| Crystal | Symmetry | Case | Theory | Result |
|---|---|---|---|---|
| CuTiO3 (copper titanium oxide) | P1 | temperature: 300 | r²SCAN+U | relative weight of four-phonon processes in the scattering of heat-conducting phonons at 300 K (r2SCAN+U Boltzmann transport) 5.7 %; thermal-conductivity-weighted median phonon mean free path Λ_50 at 300 K (Boltzmann transport, r2SCAN with Hubbard U) 36.4 nm |
| Be2Ga2SnO7 (beryllium gallium tin oxide) | Cmc21 | - | HSE06 hybrid DFT | calculated direct band gap 4.13 eV; mass density 4.79 g/cm^3; E_hull (compound itself excluded from the hull) 96 meV per atom |
| Ir3Ge | I4/mcm | - | r2SCAN meta-GGA | modulus of rigidity 119 GPa; Young's modulus of elasticity 315 GPa |
| (BF3)(SOF2)(CF4)2 | P1 | - | HSE06 hybrid DFT | calculated energy gap 7.59 eV |
| Ba2BiHfO6 (barium bismuth hafnium oxide) | Fm-3m | - | r2SCAN meta-GGA | spin polarization of the current (negative for minority spin) 0.00 %; smallest unscreened plasma frequency for any polarisation direction 2.69 eV; ħω_p (largest principal component) 2.69 eV; resistivity–MFP product 30.1 10⁻¹⁶ Ω m²; resistivity × electron MFP, best axis 30.1 10⁻¹⁶ Ω m²; ρλ along the worst axis 30.1 10⁻¹⁶ Ω m² |
| B25C6N25 | Pm | - | rev-vdW-DF2 | formation energy from the elements -1.14 eV/atom |
| HfNb2ON4 | Cmc21 | - | r²SCAN with the gap of HSE06, with independent particles | film extinction coefficient at 248 nm 1.69; film n at 248 nm 2.74 |
| intermetallic Pt13Ag3 | P-6m2 | - | r2SCAN meta-GGA | net spin moment 0.00 μB per atom |